Simulation summary

crystal	space group	case	method	remark	result
trigonal Zr2TiSe3Te3	P3m1	-	LDA	-	density of states within about 0.2 eV of the Fermi energy 0.322 states/eV per atom
trigonal VTaSiC3	P3m1	-1% uniaxial strain parallel to [1-100]	GGA-PBEsol	-	density of states within about 0.2 eV of the Fermi energy 0.465 states/eV per atom; ΔE vs. the undeformed cell 1.113 meV per atom; uniaxial stress (tension positive) -2.862 GPa
tetragonal tin telluride (SnTe3)	P4/nmm	initial symmetry P21/m	r2SCAN+rVV10	-	density of states within about 0.2 eV of the Fermi energy 0.425 states/eV per atom; relative energy E_rel (reference: P4/nmm structure) 0.00 meV per atom
Sc4GaC2Bi	P-6m2	-	r²SCAN	-	density of states within about 0.2 eV of the Fermi energy 0.276 states/eV per atom; Voigt–Reuss–Hill shear modulus 60.85 GPa; E_Hill 150.6 GPa; C11 197.8 GPa; C12 65.90 GPa; C13 39.83 GPa
orthorhombic Ru2CuAl6 intermetallic	Immm	cell parameters taken from Ag2CuAl6	GGA-PBEsol	-	density of states within about 0.2 eV of the Fermi energy 0.520 states/eV per atom
orthorhombic titanium aluminum gallium nitride (Ti6AlGaN2)	Amm2	-	MS1	-	density of states within about 0.2 eV of the Fermi energy 0.572 states/eV per atom
orthorhombic PdNi2AgIn2 intermetallic	Cmmm	-	MS0	-	density of states within about 0.2 eV of the Fermi energy 0.586 states/eV per atom
cubic GdSn intermetallic	Pm-3m	cell parameters taken from LaSn	PBEsol+U	doubtful	density of states within about 0.2 eV of the Fermi energy 1.228 states/eV per atom
TiRhAgAl	I-4m2	on the lattice of TiCoAgAl	HSE12s	doubtful: it relaxed to a cell whose proportions differ from the given one's by over 8%	density of states within about 0.2 eV of the Fermi energy 0.596 states/eV per atom; average electron speed at the Fermi level 3.478 10⁵ m/s
rhombohedral Sc4AuCu2Ga intermetallic	R-3m	-	GGA-PBEsol	-	density of states within about 0.2 eV of the Fermi energy 0.770 states/eV per atom; Voigt–Reuss–Hill shear modulus 42.68 GPa; E_Hill 112.2 GPa; C11 169.9 GPa; C12 71.29 GPa; C13 60.53 GPa
tetragonal YPt2B2C (yttrium platinum borocarbide)	I4/mmm	-2% uniaxial strain parallel to [001]	rev-vdW-DF2	-	density of states within about 0.2 eV of the Fermi energy 0.354 states/eV per atom
monoclinic HfSbS4	C2/m	-	r2SCAN+D3(BJ)	-	density of states within about 0.2 eV of the Fermi energy 0.288 states/eV per atom